Computed values

Q: What does GGA-PBEsol give for a neutral B vacancy in calcite-type GaBO3 [R-3c] (40-atom cell, from the pure elements)?
A: The E_form is 10.55 eV.

Q: What does GGA-PBEsol give for neutral antisite Al on the Ga sublattice (Al_{Ga}) (site 1 of 2) in Ga2Al3As5 [P1] (supercell size: 30 atoms, reference: pure elements)?
A: The E_form is -0.25 eV.

Task: estimate the MACE-MPA-0 (machine-learned potential) result for a neutral Al vacancy (next to 2 As and 2 P) in Al3PAs2 [Imm2] (30-atom cell, from the pure elements).
Answer: E_form 3.71 eV

Task: estimate the r2SCAN+rVV10 result for a neutral Sb vacancy (6-fold site) in orthorhombic Sb2Se3 [Pnma] (40-atom cell, Sb-rich) (remark: doubtful: it includes the strain energy of another functional's geometry).
Answer: E_form 2.93 eV

Task: estimate the SevenNet-0 (machine-learned potential) result for neutral antisite Ge on the Mg sublattice (Ge_{Mg}) (site 2 of 2) in Mg2GeSiN4 [Pc] (supercell size: 32 atoms, reference: pure elements).
Answer: E_form 3.45 eV

Q: What does MS2 give for a neutral Au vacancy (2-fold site) in CsAuBr3 perovskite [I4/mmm] (30-atom cell, from the pure elements) (remark: doubtful: it includes the strain energy of another functional's geometry)?
A: The E_form is 1.08 eV.

Task: estimate the GGA-PBEsol result for a neutral vacant Cd site (Va_{Cd}) in Li4PdCdIn2 [R3m] (supercell size: 32 atoms, reference: pure elements) (remark: doubtful: it includes the strain energy of another functional's geometry).
Answer: E_form 1.18 eV

Q: What does BLYP give for a neutral Pt vacancy (5-fold site) in YPt2Si2 [P4/nmm] (30-atom cell, from the pure elements) (remark: doubtful: it includes the strain energy of another functional's geometry)?
A: The E_form is 1.71 eV.